Computed values

LaSi10 [P63/mmc] by DFT-r2SCAN → calculated bandgap energy 0.0 eV [experimental value: LaSi10 (phase not stated): band gap 0 eV (a metal, no gap)]
K2PbCu(NO2)6 [Fmmm] by r2SCAN+U → average Bader charge of K 0.92 e, average Bader charge of Pb 1.45 e, average Bader charge of Cu 1.07 e, average Bader charge of N 0.48 e, average Bader charge of O -0.60 e
LaCoGa5 [P4/mmm] by DFT-r2SCAN → stiffness coefficient c11 168 GPa, stiffness coefficient c12 40.5 GPa, stiffness coefficient c13 45.1 GPa, stiffness coefficient c33 167 GPa, stiffness coefficient c44 50.9 GPa, stiffness coefficient c66 55.2 GPa
In2BP3O12 [P63/m] by DFT-r2SCAN → slope of E_g versus pressure 58.3 meV/GPa, calculated ∂E_g/∂(ln V) -3.88 eV, calculated a_V (lowest direct gap) -3.88 eV, bulk modulus B 66.5 GPa
RbLiTiO3 [Cmcm] by DFT-HSE06 → calculated bandgap energy 5.1 eV
Ta4FeSi [P4/mcc] by DFT-r2SCAN → ⟨V_Bader⟩(Ta) 16.2 Å³, ⟨V_Bader⟩(Fe) 14.3 Å³, ⟨V_Bader⟩(Si) 16.8 Å³
TiV4Ir5 [Pmma] by DFT-r2SCAN → heat of formation -0.6 eV atom⁻¹
Ni3Zn2Si [Cmmm] by DFT-r2SCAN → principal component of the electric field gradient at the silicon site -0.37 ×10²¹ V/m², asymmetry parameter of the electric field gradient at Si 0.49
LaGaSe2 [Cm] by r2SCAN+rVV10 → bulk modulus divided by modulus of rigidity 1.60, longitudinal sound velocity v_L 4.32 km/s, transverse sound velocity 2.52 km/s, average sound velocity 2.80 km/s, Debye temperature 286 K, minimum lattice thermal conductivity κ_min 0.61 W/(m·K)
TiV6Mo5 [Cmmm] by DFT-r2SCAN → atomic volume 14 A^3/atom
AuS [C2/m] by r2SCAN+rVV10 → m*_DOS,h 1.4 mₑ, 300 K effective density of valence-band states N_V 4e+19 cm^-3, energy offset between the first and second valence bands 0.57 eV
LaYPd4 [Cmcm] by DFT-r2SCAN → principal component of the electric field gradient at the lanthanum site 2.93 ×10²¹ V/m², asymmetry parameter of the electric field gradient at La 0.00, magnitude of the La quadrupole coupling constant 14.6 MHz, La NQR frequency ν_NQR (highest line) 3.12 MHz, principal component of the electric field gradient at the yttrium site -7.39 ×10²¹ V/m², asymmetry parameter of the electric field gradient at Y 0.32
Y6CoGa2 [P-62m] by DFT-r2SCAN → atomic volume 26 A^3/atom
RbAg3Se2 [C2/m] by DFT-HSE06 → calculated min. direct gap 0.86 eV, calculated band gap with SOC 0.81 eV
Sr2InTaO6 [Fm-3m] by r2SCAN with spin–orbit coupling → split-off energy Δ_so 0.018 eV, magnitude of the valence-band spin splitting 0.00 meV, α (VB spin splitting) 0.00 eV Å, conduction band spin-splitting energy 0.00 meV, CB spin-splitting coefficient α 0.00 eV Å
TiTa5Mo4 [P4/mmm] by DFT-r2SCAN → fractional change in magnetic moment per fractional change in volume 10.5, bulk modulus B 207 GPa